Q: What does DFT-PBEsol give for trigonal AgGaSeTe (space group #156) (uniaxial [0001] strain of -2.4%)?
A: The average Poisson strain is 0.979 %.